1. intermetallic RuRhAl2 [P4/mmm], neutral vacancy on the Ru sublattice, 32 atoms per supercell: DFT (PBEsol) (remark: doubtful) density of states N(E) averaged over approximately EF ± 0.4 eV 0.363 states/eV per atom